First-principles data

DFT-HSE06 predicts that intermetallic Li7Al (space group P-1) has a formation enthalpy of -0.06 eV per atom.
DFT-HSE06 gives URuIn5 (space group P4/mmm) (remark: not the ground state; doubtful: it includes the strain energy of another functional's geometry) a formation enthalpy of -0.35 eV per atom.
OFR2 predicts that tetragonal MnRh2Sb has a formation enthalpy of -0.36 eV per atom.
DFT-PBEsol gives intermetallic MnPt6In (space group P4/mmm) a formation enthalpy of -0.34 eV per atom.
RPA@r²SCAN gives intermetallic Ir5Ni (space group P4/mmm) a formation enthalpy of 0.00 eV per atom.
DFT-PBEsol gives Mg3Cu2Cd2P4 (magnesium copper cadmium phosphide) (space group P-3m1) a formation enthalpy of -0.32 eV per atom.
DFT-r2SCAN gives L12 TiPt3 a formation enthalpy of -0.92 eV per atom.
DFT-HSE06 predicts that InFeTa2O8 (indium iron tantalum oxide) (space group Cm) has a formation enthalpy of -2.45 eV per atom.
DFT-PBEsol gives intermetallic Ag2Co3 (space group I4/mmm) a formation enthalpy of 0.24 eV per atom.
DFT (LDA) gives Sc2PtPdGa2 (space group P-6m2) (remark: doubtful: it includes the strain energy of another functional's geometry) a formation enthalpy of -0.98 eV per atom.
DFT-r2SCAN predicts that GeSiC (space group I4_1md) has a formation enthalpy of 0.39 eV per atom.
DFT-r2SCAN gives Lu3Se2S (space group Immm) a formation enthalpy of -1.87 eV per atom.
optB86b-vdW gives Ti6PdSn (space group P-3) (remark: doubtful: it includes the strain energy of another functional's geometry) a formation enthalpy of -0.36 eV per atom.
PET-OMat-S+D3(BJ) (machine-learned potential) predicts that Ti2Sn3S6Se4 (space group P3m1) has a formation enthalpy of -0.76 eV per atom.
rev-vdW-DF2 predicts that NbSeS (space group Pm) has a formation enthalpy of -1.04 eV per atom.
MS-PBEl gives Ca3TaO6 (calcium tantalum oxide) (space group C2/m) (remark: doubtful: it includes the strain energy of another functional's geometry) a formation enthalpy of -2.71 eV per atom.
DFT-r2SCAN gives Lu2Co3NiSi4 (lutetium cobalt nickel silicide) (space group Ibam) (Ibam order with 25% unlike pairs) a formation enthalpy of -0.78 eV per atom.
rSCAN gives MnCr2GeSe6 (space group R3) (remark: doubtful: it includes the strain energy of another functional's geometry) a formation enthalpy of -0.59 eV per atom.
LAK predicts that CsGeF3 (space group R3c) has a formation enthalpy of -2.72 eV per atom.
AM05 predicts that Cs3K2AgSb2 (space group R-3m) (remark: doubtful: it includes the strain energy of another functional's geometry) has a formation enthalpy of -0.47 eV per atom.
r²SCAN+SOC gives intermetallic Ca2Al3Ga5 (space group Pm) a formation enthalpy of -0.38 eV per atom.
DFT-PBEsol predicts that intermetallic AuPbBi (space group P3m1) has a formation enthalpy of -0.01 eV per atom.
DFT (LDA) predicts that carbon diselenide (space group P4_2/mnm) (started as P42/mnm) (remark: doubtful: it includes the strain energy of another functional's geometry) has a formation enthalpy of 0.91 eV per atom.
LAK predicts that zirconium monogermanide (space group P6_3/mmc) (started as NiAs type) (remark: doubtful: it includes the strain energy of another functional's geometry) has a formation enthalpy of -0.55 eV per atom.
PET-OMat-S (machine-learned potential) gives Ta2Pd (space group I4/mcm) a formation enthalpy of -0.12 eV per atom.
DFT-PBEsol predicts that Cu2SiSe3 (space group P2_1/c) has a formation enthalpy of -0.23 eV per atom.
DFT-HSE06 predicts that TaMo3O8 (space group R-3) (remark: doubtful: it includes the strain energy of another functional's geometry) has a formation enthalpy of -1.98 eV per atom.
DFT-r2SCAN predicts that VNbTaO6 (space group P42nm) (remark: not the ground state) has a formation enthalpy of -2.94 eV per atom.
In the lab, Mg2C3 (Pnnm) shows a formation enthalpy of 79.5 kJ/mol (298 K). DFT-PBEsol predicts that α-dimagnesium tricarbide has a formation enthalpy of 0.18 eV per atom.
DFT-r2SCAN gives Hg2Sn4Se5Te (space group P3m1) a formation enthalpy of -0.28 eV per atom.
SevenNet-0 (machine-learned potential) predicts that BaSrLaTaO6 (space group Cm) has a formation enthalpy of -3.13 eV per atom.
MACE-MPA-0+D3(BJ) (machine-learned potential) predicts that Mg3Nb2O8 (magnesium niobium oxide) (space group C2/m) has a formation enthalpy of -2.84 eV per atom.